Simulation summary

Compound	System	Functional	Remark	Result
AlH(N(CH3)2)2 adsorbed on Al-terminated RuAl(100)	-	detailed balance with unit sticking on r2SCAN+rVV10//rev-vdW-DF2	the same calculation in rev-vdW-DF2 missed its lab check on binding energies	log10 of the desorption rate constant in s⁻¹ (200 °C) -17.4; log10 of the desorption rate constant in s⁻¹ (300 °C) -10.9; log10 of the desorption rate constant in s⁻¹ (400 °C) -6.4
adsorbate layer of NH2 on Si-terminated RhSi(011) with the MnP structure (axes c > a > b)	A = 1.58 nm²	RPBE//rev-vdW-DF2	not checked against measurements; lies above a mixture of thinner and denser layers in rev-vdW-DF2	mean formation energy per adsorbate (6.3 per nm², against NH3(g) and H2(g)) -0.20 eV
the gas-phase reaction AlH(CH3)2 → Al(CH2)(CH3) + H2	-	PBE0-D3(BJ)	-	magnitude of the transition state's imaginary frequency 794 cm-1; C-H distance in the transition state (breaking bond) 1.769 Å; Al-H distance in the transition state (breaking bond) 1.808 Å; H-H distance in the transition state (forming bond) 0.923 Å
one added water molecule (whole or as two hydroxyls) in amorphous In-Zn oxide (In:Zn = 1:1)	-	r2SCAN meta-GGA	a learned potential made the glass; not checked against measurements, and a related check on crystals missed	standard deviation over sites beside voids of the energy as two hydroxyls less that as the whole molecule 0.43 eV
Ru(0001) with an adatom	reaction Ru(hfac)3* → Ru(hfac)3(g) at the added Ru atom (originally bonded to 3 Ru), 1.57 nm² cell	r2SCAN+rVV10	not checked against measurements; crowded by its periodic images; its electronic state is in doubt	desorption energy of the etch product 5.52 eV
low-density a-InGaZnO4 (ρ = 5.53 g/cm³)	Ga atom (bonded to 4 O; 3.30 Å from the defect) at an O vacancy (charge +2; the missing O was bonded to 2 In, 1 Ga and 1 Zn; nearest metals Zn at 2.2 Å, In at 2.5 Å, In at 2.6 Å, Ga at 3.0 Å and Ga at 3.3 Å)	HSE06 on r2SCAN geometries	such values missed their lab check; a learned potential made the glass; includes a lasting rearrangement of the glass	quadrupole coupling C_Q of ⁷¹Ga -31.0 MHz
4H-SiC	interstitial tungsten atom, 4H polytype, charge +3, spin 1/2, about Cs symmetry, nucleus: Si with 3 C at 1.75 to 1.91 Å and 1 W at 2.25 Å, 2.25 Å from the atom with the most spin	HSE06 hybrid DFT	-	net spin on the atom (in its Voronoi cell) -0.005 electrons; net s spin on the atom (in its PAW sphere) -0.001 electrons; net p spin on the atom (in its PAW sphere) -0.005 electrons
bare Si(100), with buckled dimers (p(2×2))	gain peak (mostly the antisymmetric C-H stretch of CH3 bonded to N; the higher in wavenumber of 2 such) in the infrared difference spectrum (after less before, reacting groups only, field normal to the surface, 20 cm-1 line width) of the step SiMe3(NMe2) → SiMe3* + NMe2*, 1.2 nm² cell	r2SCAN+rVV10	not checked against measurements; this method's intensities are noisy on Si and Ge, and weak ones by twofold or more; the product may have lower forms	infrared intensity gained (per cell, as that of one line of the same height) 20 km/mol
elementary step SiH2Cl* → SiH2* + Cl* at the Co/Si-terminated (100) surface of CoSi	-	harmonic transition-state theory on RPBE//rev-vdW-DF2	-	log10 of the forward rate constant in s⁻¹ (200 °C) 11.5; log10 of the forward rate constant in s⁻¹ (300 °C) 11.7; log10 of the forward rate constant in s⁻¹ (400 °C) 11.9; log10 of the backward rate constant in s⁻¹ (300 °C, per site at unit coverages) 12.3
interstitial O at the coincidence interface of Si-terminated CoSi2(111) with Ti(0001)	one solute atom per 0.86 nm², matched at 7:12 surface cells, rotated by 10.9°, Ti strained by -2.2% and -2.2%	DFT (PBEsol)	the same calculation in r2SCAN missed its lab check; an idealized interface, with no sites tried inside the Ti; the partner has distorted; the fracture surfaces are metastable; the interface was relaxed in a higher electronic state; the conductor would break within itself first	Rice-Wang change in the work of separation per solute atom (negative if embrittling) (solute on the Ti fracture surface) -0.34 eV
Co(0001) with Au in a quarter of its top layer	-	RPBE	the added element's arrangement is assumed	work function 5.0 eV
Mo(110), with half a layer of O in threefold hollows (2×1)	surface Mo atom (bonded to 2 O and 10 Mo, and to Cl of the adsorbate; 1.1 Å below the adsorbate-free surface's top heavy atom) beside reacted SiH2Cl2 (split into ClH2Si (on O) and Cl (on Mo)), coverage 0.89 per nm²	r2SCAN on r2SCAN+rVV10 geometries	other products may be lower	Bader charge of Mo (ground state) 0.61 e; Bader charge of Mo (with the core hole, counting its charge) 0.18 e
gas-phase dissociation InH2(NEtMe) → InH2 + NEtMe	-	B2GP-PLYP-D3(BJ)//ωB97X-D3(BJ)	not checked against measurements	bond dissociation energy at 0 K 2.75 eV
NH2 adsorbed on bare hexagonal La2O3(0001)	coverage 0.83 per nm², intact	RPBE-D3//r2SCAN+rVV10	not checked against measurements	adsorption energy (negative if bound) -0.62 eV
gas-phase reaction Ir(MeCp)(chd) → IrH(chd) + cyclo[C(CH2)CHCHCHCH]	chd: 1,3-cyclohexadiene	PBE0-D3(BJ)	not checked against measurements	reaction enthalpy at 298 K 379.8 kJ/mol; reaction entropy at 298 K and 1 bar 189 J/(mol K)
fully passivated Ge(100)-2×1 with one OH on each dimer atom along one side of the row and one H on each along the other	band of the Ge-O stretch of OH bonded to Ge and Hf (one mode per cell) at the reacting site after the step O-H* + HfCl4 → O-HfCl3* + HCl, simulation cell of 1.3 nm²	DFT (PBEsol)	not checked against measurements; the product may have lower forms	infrared intensity (per cell, field normal to the surface) 9.8 km/mol
amorphous ternary oxide containing indium and zinc in a mole ratio of 1 to 5	Zn atom (bonded to 4 O; to 5 O without the defect; 2.65 Å from the defect) at interstitial H (charge -1; as a hydroxyl; nearest metals Zn at 2.4 Å, Zn at 2.5 Å, Zn at 2.5 Å, Zn at 2.6 Å and Zn at 2.7 Å)	LAK on r2SCAN geometries	such values missed their lab check; a learned potential made the glass; metals trap two of the electrons, and in HSE06 such forms are almost never as stable as charge +1; includes a lasting rearrangement of the glass	quadrupole coupling C_Q of ⁶⁷Zn 17.1 MHz
short-circuited Pt(001)/PbTiO3(001)/Pt(001) capacitor with a tetragonal P4mm film	17 cation planes thick, ending in TiO2, fcc Pt strained to fit the film, abrupt single-domain model, with Hf in place of all the outermost cations at its top interface, polarized toward the top interface, planes counted from the interface that the polarization points away from	r2SCAN+rVV10	not checked against measurements	density of states at the Fermi level in cation plane 13 9.1e-05 per eV per cation; density of states at the Fermi level in cation plane 14 0.00046 per eV per cation; density of states at the Fermi level in cation plane 15 0.0051 per eV per cation; density of states at the Fermi level in cation plane 16 0.015 per eV per cation; density of states at the Fermi level in cation plane 17 0.086 per eV per cation
zinc-blende SiGe	mercury incorporated on the silicon sublattice, ordered alloy, lowest-energy configuration for each charge state	DD-r2SCAN	not checked against measurements	relaxation volume (charge -1, Fermi level at the valence band top) 10.8 Å³; relaxation volume (charge -1, Fermi level at the conduction band bottom) 13.5 Å³; slope of the formation energy with tensile biaxial strain in the (001) plane (charge -1, Fermi level at the valence band top) -76 meV/%; slope of the formation energy with tensile strain under uniaxial stress along [110] (charge -1, Fermi level at the valence band top, minimum over orientations) -64 meV/%; slope of the formation energy with tensile strain under uniaxial stress along [110] (charge -1, Fermi level at the valence band top, maximum over orientations) -9 meV/%
the aqueous cleavage of the Ge-Si bond of GeH-Si at a corner of a ten-atom cage cut from silicon and capped with H, as on a (111) face, with Si elsewhere (a cluster model of SiGe) by F⁻	3 further explicit waters, etchant at 1 mol/L, direct path with no adduct	ωB97M-V/C-PCM//B3LYP-D4	this method missed its lab check	Gibbs energy of the reactant complex relative to the separated reactants (25 °C) 43.6 kJ/mol; Gibbs energy of the first transition state relative to the separated reactants (Ge-F forms, Ge-O forms and Ge-Si breaks, 25 °C) 166.3 kJ/mol; Gibbs energy of the intermediate relative to the separated reactants (with the bond broken and a new group on the center, 25 °C) 154.4 kJ/mol; Gibbs energy of the second transition state relative to the separated reactants (H transfer, 25 °C) 166.8 kJ/mol; Gibbs energy of the product complex relative to the separated reactants (25 °C) 69.8 kJ/mol
one Rh atom dissolved in the fluorosilicate dielectric (SiOF) with 7% F	charge +1, Fermi level at the gap centre, ⟨lowest-energy site⟩ averaged over the simulation cells	DD-PBE0 on r2SCAN geometries	not checked against measurements; the glass is a bond-switching model	solution energy (against a free Rh atom) -2.01 eV
Pca2_1 Hf0.5Zr0.5O2:(La,Ga) with 6.25% La and 6.25% Ga on the cation sublattice and 3.12% charge-compensating V_O on the O sublattice	zero stress, one Hf14Zr14La2Ga2O62 special quasirandom structure (SQS)	r2SCAN+rVV10	-	volume per cation site 33.89 Å³; mean polar displacement of the anions from their fluorite sites 0.251 Å
gaseous SiBrI3	name: bromotriiodosilane	B2GP-PLYP-D3(BJ)//ωB97X-D3(BJ)	-	vertical ionization energy 9.32 eV
otherwise clean Si(001)-2×1 with one P atom substituted at the nearest equivalent top-layer site that is not bonded to the site	reaction GeH3* → GeH2* + H* (decomposition of an adsorbed fragment; the group's H moves to a surface Si atom that is three or more bonds from its site, and its Ge atom bonds to a surface P atom that is two bonds from its site) at the two atoms of one dimer (Si-GeH3 and Si-H), surface supercell of 2.36 nm²	RPBE//r2SCAN+rVV10	r2SCAN+rVV10 missed its lab check on barriers; a bare dimer is flat rather than buckled in some state; a spin crossing wasn't calculated; a structure isn't fully relaxed; its electronic state is in doubt	activation barrier 0.83 eV; reverse barrier 0.87 eV
OH-terminated a-SiO2, 4.1 OH/nm²	etch step (*O)3SiF + HF(g) → (*O)2SiF2 + *OH (HF breaking the Si-O back bond), initial first coordination shell of one Si: F at 1.58 Å and O at 1.60, 1.61, 1.63 Å, in-plane cell area 1.45 nm²	transition-state theory on ωB97M-V//r2SCAN+rVV10	r2SCAN+rVV10 missed its lab check on barriers; one patch of a glass that a learned potential made; one site of one small amorphous model; the reference surface relaxed to a lower form; the surface is metastable, as it has a lower form	log10 of the rate of crossing the barrier in s⁻¹ (from the gas at 1 Torr, per free site, 25 °C) -12.1; log10 of the rate of crossing the barrier in s⁻¹ (from the gas at 1 Torr, per free site, 250 °C) -5.9; log10 of the rate of crossing the barrier in s⁻¹ (from the gas at 1 Torr, per free site, 600 °C) -2.5; log10 of the rate constant of crossing the barrier in s⁻¹ (from the adsorbed state, 25 °C) -8.6; log10 of the rate constant of crossing the barrier in s⁻¹ (from the adsorbed state, 250 °C) 0.3; log10 of the rate constant of crossing the barrier in s⁻¹ (from the adsorbed state, 600 °C) 5.1
boron at the coincidence interface joining Cu(111) to bcc Ta(110)	solute coverage 1 atom per 0.78 nm², 14:10 coincidence cell, 10.2° rotation, Ta strained 3.1% and -2.7%	RPBE	the same calculation in r2SCAN missed its lab check; an idealized interface, with no sites tried inside the Ta; the conductor would break within itself first	Rice-Wang change in the work of separation per solute atom (negative if embrittling) (solute on the Ta fracture surface) -0.03 eV
CHCHCCH(ads) → CHCHC(ads) + CH(ads) on Rh(211)	-	harmonic transition-state theory on optB88-vdW//rev-vdW-DF2	the same calculation in rev-vdW-DF2 missed its lab check on barriers	log10 of the forward rate constant in s⁻¹ (200 °C) 6.3; log10 of the forward rate constant in s⁻¹ (300 °C) 7.4; log10 of the forward rate constant in s⁻¹ (400 °C) 8.2; log10 of the backward rate constant in s⁻¹ (300 °C, per site at unit coverages) 2.4
Al(CH3) on the Al/Rh-terminated (110) surface of RhAl	-	RPBE//rev-vdW-DF2	the same calculation in rev-vdW-DF2 missed its lab check	formation energy (against Al(s), CH4(g) and H2(g)) -0.64 eV
MgCp2 adsorbed on bare rutile SnO2(110)	coverage 0.78 × 10¹⁴ cm⁻², molecular state	HSE06-D3//r2SCAN+rVV10	not checked against measurements; partly dissociated, with a bond stretched by over 18%; depends on the slab's thickness	adsorption energy (negative if bound) -3.49 eV
the coincidence interface of Ru(0001) with N-terminated WC-type TaN(0001)	matched at 16:13 surface cells, rotated by 13.9°, TaN strained by 2.2% and 2.2%	r2SCAN+rVV10	the same calculation in r2SCAN missed its lab check; an idealized interface; the parted face is only metastable	work of adhesion 3.82 J/m²
amorphous 4:1:1 indium-gallium-zinc oxide	O atom (bonded to 1 In, 1 Ga and 1 Zn; 3.22 Å from the defect) at an O vacancy (charge +2; the missing O was bonded to 3 In and 1 Ga; nearest metals In at 2.2 Å, In at 2.4 Å, Ga at 2.6 Å, In at 2.8 Å and In at 3.8 Å)	HSE06 on r2SCAN geometries	such values missed their lab check; a learned potential made the glass	quadrupole coupling C_Q of ¹⁷O 6.97 MHz
the aqueous cleavage of the Si-O bond of SiF2-O in the ring SiF2O(SiH2O) (a cluster model of strained SiO2) by HF	3 further explicit waters, etchant at 1 mol/L, associative path	ωB97M-V/SMD//B3LYP-D4	this method missed its lab check; no saddle was found, so a constrained structure stands in for it	Gibbs energy of the first transition state relative to the separated reactants (Si-O forms and 2 H transfers, 25 °C) 33.0 kJ/mol